compound & case & theory & total spin population on the Ga atoms [electrons] & total spin population on the Mn atoms [electrons] & total spin population on the N atoms [electrons] & total spin population on the Si atoms [electrons] \\
\hline
wurtzite gallium nitride & Mn on the Ga site paired with Si on the Ga site, q = +1, S = 2, approx. Cs point group & DD-PBE0 on HSE06 geometries & 0.10 & 3.78 & 0.11 & 0.01 \\